HSE06 predicts that ZnSrGeO4 (space group I-4) has an atomic volume of 15 Å³/atom.

at 0 K, r2SCAN gives Rb2Br3ClF2 (space group I4mm) a maximum rij^S of 23.57 pm/V, a clamped Pockels figure of merit n³r maximised over direction of 216.5 pm/V and a maximum clamped n³r/ε (ε along the applied field) of 13.25 pm/V.

a symmetry test for piezoelectricity gives Pr6O8Se (space group P-31m) an unsigned longitudinal piezoelectric modulus d in the c direction of 0.0 pC/N, a largest squared coupling factor of the longitudinal thickness mode of 0.0 %, a maximum longitudinal piezoelectric coefficient d33 of 0.0 pC/N, a largest e33 over all crystal orientations of 0.00 C m⁻², a largest thin-film transverse piezoelectric coefficient e31,f of 0.00 C m⁻² and a g33,max of 0 mV m/N.

r²SCAN gives Co9Y2Li3O18 (space group C2/m) an ε_inf of 6.01, a min. optical phonon freq. (Γ point) of 71 cm-1 and a highest Γ-point phonon frequency including LO–TO splitting of 688 cm-1.

r2SCAN+rVV10 gives Cd7Au6F2 (space group Immm) a calculated bandgap of 0.0 eV.

r²SCAN gives ZnLi2Ge3 (space group P3m1) a density ρ of 4.83 g/cm^3, an E_hull (compound itself excluded from the hull) of 38 meV/atom, a cohesive energy per atom of 2.93 eV atom⁻¹ and a DOS at the Fermi level of 0.16 per eV per atom.

r²SCAN gives ZnCa3 (space group Cmcm) a density ρ of 2.24 g/cm^3. Experiment gives it a density of 2.2 g/cm³ (Re3B type, X-ray density, X-ray diffraction).

r2SCAN+rVV10 predicts that AlBeF5 (space group P321) has a magnetization M of 0.0 μB per atom.